Q: What does HISS+SOC give for Mo<sub>4</sub>AlC<sub>2</sub>As in P-6m2, No. 187?
A: The theoretical energy gap is 0.00 eV.

Q: What does r2SCAN+rVV10 give for Re2S3Se in Pm?
A: The theoretical energy gap is 0.00 eV.

Task: estimate the rVV10 result for Sn<sub>3</sub>TeSe<sub>5</sub> in R3, No. 146 ((0001) biaxial strain, ε = +0.75%).
Answer: theoretical energy gap 0.00 eV

In experiments on unstrained Ta2O5 (phase not stated), the band gap is 4.0 eV (approximate).
Q: What does HSE06 give for Ta<sub>2</sub>O<sub>5</sub> (tantalum(V) oxide) in Pmmn, No. 59 ((100) biaxial strain, ε = +0.8%)?
A: The theoretical energy gap is 3.96 eV.

Task: estimate the HSE06 result for La3In2 in Immm (-1.2% biaxial strain in the (010) plane).
Answer: theoretical energy gap 0.00 eV

As measured, unstrained TiO2 (anatase, I41/amd) has a band gap of 3.2 eV (bulk value).
Task: estimate the HLE17 result for anatase (titania) (-0.75% uniaxial strain parallel to [100]).
Answer: theoretical energy gap 2.20 eV

Task: estimate the PBE0-1/3 result for GaGeTe (gallium germanium telluride) in C2/m, No. 12 (+2.25% uniaxial strain parallel to [100]).
Answer: theoretical energy gap 1.53 eV

Q: What does vdW-DF-cx give for SrGeAs<sub>2</sub>O<sub>8</sub> in C2/m, No. 12?
A: The theoretical energy gap is 2.69 eV.

Q: What does WC give for BaWF6 in R-3m (remark: doubtful: a missing or small moment may come from starting with too little spin, or none)?
A: The theoretical energy gap is 0.00 eV.

Task: estimate the HSE12 result for Y<sub>3</sub>AlC in Pm-3m, No. 221.
Answer: theoretical energy gap 0.00 eV

Task: estimate the DD-PBE0 result for CaSiO2S in P4mm.
Answer: theoretical energy gap 2.93 eV

Task: estimate the QSGW result for Ca<sub>6</sub>AlGa<sub>3</sub>As<sub>8</sub> in P1, No. 1.
Answer: theoretical energy gap 1.64 eV

Task: estimate the PBEsol result for MgZr<sub>3</sub>Cu<sub>2</sub>NiAl<sub>2</sub> in Amm2, No. 38.
Answer: theoretical energy gap 0.00 eV

Q: What does r2SCAN-L give for Nb<sub>3</sub>Pd<sub>2</sub> in I4/mmm, No. 139 ((001) biaxial strain, ε = -1.5%)?
A: The theoretical energy gap is 0.00 eV.

Q: What does HISS give for In<sub>2</sub>GaAlSb<sub>3</sub>As in P1, No. 1?
A: The theoretical energy gap is 1.19 eV.

Q: What does vdW-DF-cx give for V2In in I4/mmm (+3% uniaxial strain along [001])?
A: The theoretical energy gap is 0.00 eV.